DFT results

formula & space group & case & method & isotropic ¹³C hyperfine coupling a [MHz] & axial ¹³C hyperfine coupling b (A∥ = a + 2b) [MHz] & net spin on the atom (in its Voronoi cell) [electrons] \\
\hline
diamond (C) & - & Al-O pair (Al$_{\mathrm{C}}$–O$_{\mathrm{C}}$), charge -2, spin 1/2, about C1 symmetry, nucleus: C with 1 O at 1.29 Å and 3 C at 1.50 to 1.53 Å, 3.0 Å from the atom with the most spin & PBEsol on HSE06 geometries & 22.6 & 3.73 & 0.025 \\
4H-SiC & P6$_3$mc, No. 186 & Be-S pair (Be$_{\mathrm{Si}}$–S$_{\mathrm{C}}$), 4H polytype, charge +1, spin 1/2, on the hexagonal site of Si and the quasi-cubic site of C, about C1 symmetry, nucleus: C with 4 Si at 1.88 to 1.90 Å, 2.97 Å from the atom with the most spin & PBEsol on HSE06 geometries & 6.55 & 6.40 & 0.059 \\